Computed values

r²SCAN+U run on Li5Ni5O12Sn2 in C2, No. 5 finished: Ni–O nearest-neighbor distance = 1.93 angstrom, Sn–O nearest-neighbor distance = 2.03 angstrom, Li–O nearest-neighbor distance = 2.04 angstrom
r²SCAN run on Ca3Cu3Rh in C2/m, No. 12 finished: mean atomic volume = 21.3 Å³/atom
r²SCAN run on CaGa2O6Te in C2/c, No. 15 finished: ⟨V_Bader⟩(Ca) = 11.7 Å³, ⟨V_Bader⟩(Ga) = 9.0 Å³, ⟨V_Bader⟩(Te) = 16.0 Å³, ⟨V_Bader⟩(O) = 14.8 Å³
r²SCAN run on AgCaO4V in Pnma, No. 62 finished: ⟨V_Bader⟩(Ag) = 18.9 Å³, ⟨V_Bader⟩(Ca) = 11.9 Å³, ⟨V_Bader⟩(V) = 7.3 Å³, ⟨V_Bader⟩(O) = 14.7 Å³
r²SCAN run on NO2PaRa in P4/mmm, No. 123 finished: modulus of the oxygen nuclear quadrupole coupling e²Qq/h = 1.23 MHz, highest ν_NQR(O) = 0.359 MHz, Vzz(N) = -2.51 ×10²¹ V/m², asymmetry parameter of the electric field gradient at N = 0.00, modulus of the nitrogen nuclear quadrupole coupling e²Qq/h = 1.24 MHz, highest ν_NQR(N) = 0.931 MHz
r²SCAN run on Ba3O9Ru2Sr in C2/c, No. 15 finished: splitting between the top valence band and the next same-spin band = 0.00 eV
r²SCAN run on antifluorite Na2S finished: average Bader charge of Na = 0.83 e, average Bader charge of S = -1.66 e
r²SCAN run on CsF2O4SSb in Pna21, No. 33 finished: modulus of the antimony nuclear quadrupole coupling e²Qq/h = 501 MHz, highest ν_NQR(Sb) = 149 MHz, Vzz(S) = -3.40 ×10²¹ V/m², asymmetry parameter of the electric field gradient at S = 0.66, modulus of the sulfur nuclear quadrupole coupling e²Qq/h = 5.71 MHz, highest ν_NQR(S) = 3.05 MHz
r²SCAN run on Tutton salt K2Mg(SeO4)2·6H2O finished: Vzz(K) = 0.76 ×10²¹ V/m², asymmetry parameter of the electric field gradient at K = 0.74, modulus of the potassium nuclear quadrupole coupling e²Qq/h = 1.11 MHz, highest ν_NQR(K) = 0.601 MHz, Vzz(Mg) = -1.17 ×10²¹ V/m², asymmetry parameter of the electric field gradient at Mg = 0.19
r²SCAN run on Ag4SbSe5 in I4/m finished: average interband contribution to Im(ε) in the 800–2500 nm range = 29
HSE run on CdFHO in P212121, No. 19 finished: calculated Eg (direct) = 3.87 eV, calculated Eg (with SOC) = 3.78 eV
r²SCAN run on Si2V3W3 in R32, No. 155 finished: vanadium 3d occupation number per atom = 4.0, occupied V 3d band center relative to the Fermi level = -2.04 eV, tungsten 5d occupation number per atom = 5.1, occupied W 5d band center relative to the Fermi level = -2.86 eV, silicon 3p occupation number per atom = 3.0, occupied Si 3p band center relative to the Fermi level = -4.26 eV